Computed values

| formula | symmetry | case | theory | remark | defect formation energy ΔHD,q (q = +1, EF = EV) [eV] | defect formation energy ΔHD,q (q = 0, EF = EV) [eV] | defect formation energy ΔHD,q (q = -1, EF = EV) [eV] |
|---|---|---|---|---|---|---|---|
| S2Sc2Te | Immm | Zr_Sc center, at the allowed chemical potentials that minimize its formation energy | r2SCAN+rVV10 with HSE06 band edges | further charges may be stable | -0.66 | 0.57 | 2.53 |